Simulation summary

Compound  Space group  Case  Functional  Remark  Result
beta-silicon nitride  P6_3/m, #176  magnesium-oxygen pair (Mg_Si–O_N)  HSE06  the host may rearrange around Mg_Si–O_N(-3); the host may rearrange around O_N(-1)  binding energy (positive means attraction) for Mg_Si′′ + O_N′ -> (Mg_Si–O_N)′′′ -0.51 eV
cubic yttrium oxide  Ia-3, #206  aluminum-zirconium pair (Al_Y–Zr_Y)  HSE06  -  binding energy (positive means attraction) for Fermi level at the host's own trapped hole's level -0.51 eV; binding energy (positive means attraction) for Fermi level in the middle of the gap 0.19 eV; binding energy (positive means attraction) for Fermi level at the conduction band minimum -0.07 eV; binding energy (positive means attraction) for neutral pair from neutral constituents 0.28 eV
HZO  Pc, #7  lanthanum-yttrium pair (La_Zr–Y_Zr), an ordered alloy  r2SCAN  -  binding energy (positive means attraction) for La_Zr^× + Y_Zr^× -> (La_Zr–Y_Zr)^× 0.17 eV; binding energy (positive means attraction) for La_Zr′ + Y_Zr′ -> (La_Zr–Y_Zr)′′ -0.16 eV
IGZO  P2/m, #10  lithium-vacancy pair (Li_Zn–V_In), an ordered alloy  HSE06  Li_Zn–v_In(0) can rearrange into a lower defect; the host may rearrange around Li_Zn–v_In(0); Li_Zn–v_In can rearrange into a lower defect; the host may rearrange around v_In(0)  binding energy (positive means attraction) for Li_Zn^× + V_In^× -> (Li_Zn–V_In)^× 0.92 eV
2H-aluminum nitride  -  hydrogen-nitrogen pair (H_i–N_i)  r2SCAN  H_i–N_i(-4) may not be converged  binding energy (positive means attraction) for H_i′ + N_i′′′ -> (H_i–N_i)′′′′ -0.79 eV
sapphire (alumina)  -  hydrogen-oxygen pair (H_i–O_i)  r2SCAN  -  binding energy (positive means attraction) for H_i^• + O_i^• -> (H_i–O_i)^•• -0.14 eV; binding energy (positive means attraction) for H_i^• + O_i^× -> (H_i–O_i)^• 0.38 eV; binding energy (positive means attraction) for H_i^• + O_i′′ -> (H_i–O_i)′ 1.86 eV
rutile germanium dioxide  P4_2/mnm, #136  fluorine-vacancy pair (F_O–V_Ge)  PBE0  F_O–v_Ge can rearrange into a lower defect; v_Ge(-4) may not be converged; v_Ge can rearrange into a lower defect  binding energy (positive means attraction) for F_O^• + V_Ge′′′′ -> (F_O–V_Ge)′′′ 2.70 eV
quartz (silica)  P3_221, #154  zirconium-vacancy pair (Zr_Si–V_Si)  PBE0  Zr_Si–v_Si(-4) can rearrange into a lower defect; Zr_Si–v_Si(-4) has rearranged away from the named sites; Zr_Si–v_Si(-4) may not be converged; Zr_Si–v_Si can rearrange into a lower defect; v_Si(-4) may not be converged  binding energy (positive means attraction) for Zr_Si^× + V_Si′′′′ -> (Zr_Si–V_Si)′′′′ 1.48 eV
hafnium silicate  I4_1/amd, #141  fluorine-titanium pair (F_O–Ti_Hf)  PBE0  the host may rearrange around F_O(-1)  binding energy (positive means attraction) for F_O′ + Ti_Hf′′ -> (F_O–Ti_Hf)′′′ -0.92 eV
o-hafnium oxide  Pca2_1, #29  titanium-vacancy pair (Ti_Hf–V_Hf)  HSE06  Ti_Hf–v_Hf(-4) may not be converged; Ti_Hf–v_Hf can rearrange into a lower defect; v_Hf(-4) may not be converged; v_Hf can rearrange into a lower defect  binding energy (positive means attraction) for Fermi level in the middle of the gap 0.55 eV
zircon (ZrSiO4)  -  aluminum-lanthanum pair (Al_Si–La_Zr)  PBE0  Al_Si–La_Zr(+2) can rearrange into a lower defect; the host may rearrange around Al_Si–La_Zr(+2)  binding energy (positive means attraction) for Al_Si^• + La_Zr^• -> (Al_Si–La_Zr)^•• 0.57 eV
disilicon dinitride oxide  Cmc2_1, #36  aluminum-nitrogen pair (Al_Si–N_O)  HSE06  -  binding energy (positive means attraction) for Fermi level at the valence band maximum 0.07 eV; binding energy (positive means attraction) for Fermi level in the middle of the gap -1.47 eV; binding energy (positive means attraction) for Fermi level at the conduction band minimum -1.70 eV; binding energy (positive means attraction) for neutral pair from neutral constituents 0.41 eV
hexagonal gallium nitride  -  arsenic-zinc pair (As_N–Zn_Ga)  HSE06  As_N–Zn_Ga can rearrange into a lower defect  binding energy (positive means attraction) for Fermi level in the middle of the gap 0.11 eV; binding energy (positive means attraction) for Fermi level at the conduction band minimum 0.11 eV; binding energy (positive means attraction) for neutral pair from neutral constituents 1.23 eV
cubic scandium oxide  -  nitrogen-vacancy pair (N_O–V_O)  r2SCAN  -  binding energy (positive means attraction) for N_O^•• + V_O^•• -> (N_O–V_O)^•••• -0.44 eV; binding energy (positive means attraction) for N_O^× + V_O^•• -> (N_O–V_O)^•• 0.29 eV; binding energy (positive means attraction) for N_O′ + V_O^•• -> (N_O–V_O)^• 0.84 eV; binding energy (positive means attraction) for N_O′ + V_O^• -> (N_O–V_O)^× 0.40 eV; binding energy (positive means attraction) for N_O′ + V_O^× -> (N_O–V_O)′ 0.07 eV
zinc blende ZnTe  -  vacancy-hydrogen pair (V_Te–H_i)  HSE06  v_Te–H_i can rearrange into a lower defect; v_Te can rearrange into a lower defect  binding energy (positive means attraction) for Fermi level at the valence band maximum -0.04 eV; binding energy (positive means attraction) for Fermi level in the middle of the gap 2.09 eV; binding energy (positive means attraction) for neutral pair from neutral constituents 1.71 eV
diamond cubic silicon  Fd-3m, #227  boron-silicon pair (B_Si–Si_i)  HSE06  -  binding energy (positive means attraction) for Fermi level at the valence band maximum 1.13 eV; binding energy (positive means attraction) for Fermi level in the middle of the gap 1.13 eV; binding energy (positive means attraction) for Fermi level at the conduction band minimum 0.61 eV; binding energy (positive means attraction) for neutral pair from neutral constituents 1.45 eV
beta-Ga2O3  C2/m  N on O's site next to S on O's site  HSE06  N_O–S_O(+5) may not be converged; the host may rearrange around N_O–S_O(+5); S_O(+4) may not be converged; the host may rearrange around S_O(+4)  binding energy (positive means attraction) for Fermi level at the host's own trapped hole's level -1.59 eV
hexagonal lanthanum oxide  -  aluminum-oxygen pair (Al_La–O_i)  HSE06  -  binding energy (positive means attraction) for Fermi level in the middle of the gap 0.54 eV; binding energy (positive means attraction) for Fermi level at the conduction band minimum 0.07 eV; binding energy (positive means attraction) for neutral pair from neutral constituents -0.06 eV
zinc-blende InP  F-43m  N on P's site next to N on P's site  HSE06  -  binding energy (positive means attraction) for Fermi level at the valence band maximum -0.12 eV; binding energy (positive means attraction) for Fermi level in the middle of the gap -0.12 eV; binding energy (positive means attraction) for Fermi level at the conduction band minimum -0.12 eV; binding energy (positive means attraction) for neutral pair from neutral constituents -0.12 eV
diamond-cubic Ge  Fd-3m  B on Ge's site next to N on Ge's site  HSE06  -  binding energy (positive means attraction) for Fermi level at the valence band maximum 0.07 eV; binding energy (positive means attraction) for Fermi level in the middle of the gap 0.00 eV; binding energy (positive means attraction) for Fermi level at the conduction band minimum -0.41 eV; binding energy (positive means attraction) for neutral pair from neutral constituents 0.37 eV
monoclinic zirconia  -  carbon-lanthanum pair (C_O–La_Zr)  HSE06  the host may rearrange around C_O(+4)  binding energy (positive means attraction) for C_O^•••• + La_Zr′ -> (C_O–La_Zr)^••• 1.38 eV
calcium fluoride  Fm-3m, #225  lanthanum-oxygen pair (La_Ca–O_F)  PBE0  -  binding energy (positive means attraction) for La_Ca^• + O_F^× -> (La_Ca–O_F)^• 0.04 eV; binding energy (positive means attraction) for La_Ca^• + O_F′ -> (La_Ca–O_F)^× 1.23 eV
BN  F-43m  Be on B's site next to a vacancy of B  HSE06  Be_B–v_B(-4) may not be converged; Be_B–v_B can rearrange into a lower defect; v_B(-3) may not be converged  binding energy (positive means attraction) for Be_B′ + V_B′′′ -> (Be_B–V_B)′′′′ -2.32 eV
2H-MoS2  P63/mmc  Cl on S's site next to interstitial H  r2SCAN  -  binding energy (positive means attraction) for Cl_S^• + H_i^• -> (Cl_S–H_i)^•• -0.19 eV; binding energy (positive means attraction) for Cl_S^× + H_i^× -> (Cl_S–H_i)^× 0.48 eV; binding energy (positive means attraction) for Cl_S^× + H_i′ -> (Cl_S–H_i)′ 0.44 eV